First-principles data

Formula; System; Functional; Remark; Result
gas-phase reaction NbBr5 + NH3 → NbBr4(NH2) + HBr; -; CCSD(T)//PBE0-D3(BJ); not checked against measurements; ΔrH(298 K) 20.4 kJ/mol
gas-phase reaction MgH2 + NH3 → MgH(NH2) + H2; -; r2SCAN-D4//PBE0-D3(BJ); not checked against measurements; ΔrH(298 K) -50.2 kJ/mol
gas-phase oxidative-addition pathway from Mo(CO)5 + H2O to MoH(OH)(CO)5; -; ωB97M-V//ωB97X-D3(BJ); this method missed its lab check on transition metals' reaction enthalpies; "reaction enthalpy ΔH_r (298 K) 15.7 kJ/mol; Gibbs free energy of reaction at 100 °C and 1 bar 64.1 kJ/mol; Gibbs free energy of reaction at 200 °C and 1 bar 77.0 kJ/mol; Gibbs free energy of reaction at 300 °C and 1 bar 89.7 kJ/mol; Gibbs free energy of reaction at 400 °C and 1 bar 102.1 kJ/mol"
the gas-phase abstraction Ru(PhEt)(chd) + CH3 → Ru(cyclo[C(CH2CH2)CHCHCHCHCH])(chd) + CH4; PhEt: ethylbenzene, chd: 1,3-cyclohexadiene; ωB97M-V//ωB97X-D3(BJ); this method missed its lab check on transition metals' reaction enthalpies; "reaction enthalpy ΔH_r (298 K) -16.5 kJ/mol; Gibbs free energy of reaction at 100 °C and 1 bar -15.1 kJ/mol; Gibbs free energy of reaction at 200 °C and 1 bar -15.0 kJ/mol; Gibbs free energy of reaction at 300 °C and 1 bar -14.9 kJ/mol; Gibbs free energy of reaction at 400 °C and 1 bar -14.9 kJ/mol"
gas-phase reaction Sn(iBu)4 → SnH(iBu)3 + Me2C=CH2; -; ωB97M-V//PBE0-D3(BJ); not checked against measurements; "ΔrH(298 K) 94.2 kJ/mol; Gibbs free energy of reaction at 298 K and 1 bar 39 kJ/mol; Gibbs free energy of reaction at 500 K and 1 bar -1 kJ/mol; Gibbs free energy of reaction at 700 K and 1 bar -41 kJ/mol"
gas-phase insertion Si(CH3)3(N(CH3)2) + SiCl2 → CH3N(CH3)Si(CH3)2SiCl2CH3; -; ωB97M-V//ωB97X-D3(BJ); -; "reaction enthalpy ΔH_r (298 K) -143.5 kJ/mol; Gibbs free energy of reaction at 100 °C and 1 bar -79.8 kJ/mol; Gibbs free energy of reaction at 200 °C and 1 bar -61.8 kJ/mol; Gibbs free energy of reaction at 300 °C and 1 bar -43.9 kJ/mol; Gibbs free energy of reaction at 400 °C and 1 bar -26.1 kJ/mol"
insertion reaction WO2Cl2 + SiF2 → WO2(SiClF2)Cl in the gas phase; -; PBE0-D3(BJ)//ωB97X-D3(BJ); "the same calculation in ωB97M-V missed its lab check on transition metals' reaction enthalpies; a species has a lower, rearranged form"; reaction enthalpy ΔH_r (298 K) -112.1 kJ/mol
gas-phase reaction HfI4 + Si(OH)2(OSiH3)2 → Hf(OSi(OH)(OSiH3)2)I3 + HI; "second reactant: a molecular model of a geminal silanol; surface modeled: silica"; r2SCAN-D4//ωB97X-D3(BJ); "not checked against measurements; the new group bends back onto the metal, which a surface may not allow"; reaction enthalpy ΔH_r (298 K) -26.9 kJ/mol
the gas-phase reaction Al(CH3CH(CH2)CH3)3 → Al(CH3CH(CH2)CH3)2(CH3) + CH3CHCH2; -; r2SCAN+rVV10//PBE0-D3(BJ); not checked against measurements; heat of reaction, ΔH, at 298 K 82.9 kJ/mol
gas-phase oxygen atom transfer reaction Co(CO)2(NO) + N2O → CoO(CO)2(NO) + N2; -; ωB97M-V//ωB97X-D3(BJ); "this method missed its lab check on transition metals' reaction enthalpies; spin-contaminated; a species has a lower, rearranged form"; "reaction enthalpy ΔH_r (298 K) -100.0 kJ/mol; Gibbs free energy of reaction at 100 °C and 1 bar -107.1 kJ/mol; Gibbs free energy of reaction at 200 °C and 1 bar -109.0 kJ/mol; Gibbs free energy of reaction at 300 °C and 1 bar -110.9 kJ/mol; Gibbs free energy of reaction at 400 °C and 1 bar -112.9 kJ/mol"
gas-phase reaction Al(N(CH3)2)2I → Al(N(CH3)2)(CH3N)I + CH3; -; CCSD(T)//PBE0-D3(BJ); not checked against measurements; heat of reaction, ΔH, at 298 K 363.8 kJ/mol
gas-phase reaction MoOF4 + SiH(OSiH3)3 → MoH(OSi(OSiH3)3)F4; "second reactant: a molecular model of a hydride; surface modeled: silica"; r2SCAN-D4//ωB97X-D3(BJ); not checked against measurements; reaction enthalpy ΔH_r (298 K) -1.4 kJ/mol
gas-phase reaction ZrF4 + H2O → ZrF3(OH) + HF; -; PBE0-D3(BJ); not checked against measurements; "ΔrH(298 K) 42.4 kJ/mol; reaction entropy change at 298 K, 1 bar 14 J/(mol K)"
gas-phase reaction GaMe2(OiPr) + H2O → GaMe2(OH) + iPrOH; -; ωB97M-V//PBE0-D3(BJ); not checked against measurements; "ΔrH(298 K) 2.2 kJ/mol; Gibbs free energy of reaction at 298 K and 1 bar -6 kJ/mol; Gibbs free energy of reaction at 500 K and 1 bar -14 kJ/mol; Gibbs free energy of reaction at 700 K and 1 bar -22 kJ/mol"
gas-phase protolysis Ti(N(CH3)2)4 + N2H4 → Ti(N(CH3)2)3(NH2NH) + HN(CH3)2; -; r2SCAN-D4//ωB97X-D3(BJ); the same calculation in ωB97M-V missed its lab check on transition metals' reaction enthalpies; reaction enthalpy ΔH_r (298 K) -12.3 kJ/mol
the gas-phase reaction Se(NiPr2)2 → Se(NHiPr)(NiPr2) + propene; -; r2SCAN-D4//PBE0-D3(BJ); not checked against measurements; ΔrH(298 K) 57.7 kJ/mol
gas-phase reaction TaMe5 + H2S → TaMe4(SH) + CH4; -; ωB97M(2)//PBE0-D3(BJ); not checked against measurements; ΔrH(298 K) -129.7 kJ/mol
homogeneous gas reaction in which MoO2I2 and SiH(CH3)3 swap ligands to yield MoH(O)2I and SiI(CH3)3; -; CCSD(T)//ωB97X-D3(BJ); not checked against measurements; reaction enthalpy ΔH_r (298 K) 39.6 kJ/mol
gas-phase reaction Al(CH3CH(CH2)CH3)2(iPr-amd) → Al(CH3CH(CH2)CH3)(iPr-amd) + CH3CH(CH2)CH3; iPr-amd: N,N'-diisopropylacetamidinate; ωB97M(2)//PBE0-D3(BJ); not checked against measurements; heat of reaction, ΔH, at 298 K 350.4 kJ/mol
gas-phase reaction CH3C(O)CHO → OCHCO + CH3; -; CCSD(T)//PBE0-D3(BJ); not checked against measurements; heat of reaction, ΔH, at 298 K 350.6 kJ/mol
gas-phase reaction Ir(MeCp)(chd) → IrH(chd) + cyclo[C(CH2)CHCHCHCH]; chd: 1,3-cyclohexadiene; CCSD(T)//PBE0-D3(BJ); not checked against measurements; heat of reaction, ΔH, at 298 K 368.5 kJ/mol
gas-phase reaction Al(iPr)3 + H2O → Al(iPr)2(OH) + C3H8; -; PBE0-D3(BJ); not checked against measurements; "ΔrH(298 K) -153.6 kJ/mol; reaction entropy change at 298 K, 1 bar 13 J/(mol K)"
the gas-phase reaction Ti(C6H6)2 → Ti(C6H6) + C6H6; -; CCSD(T)//PBE0-D3(BJ); "not checked against measurements; the program warned about an electronic state; a ground state's spin is unsure"; heat of reaction, ΔH, at 298 K 392.8 kJ/mol
homogeneous gas reaction in which Ga(C2H5)3 and SiH2Cl2 swap ligands to yield Ga(C2H5)2Cl and SiH2ClCH2CH3; -; r2SCAN-D4//ωB97X-D3(BJ); not checked against measurements; reaction enthalpy ΔH_r (298 K) -73.6 kJ/mol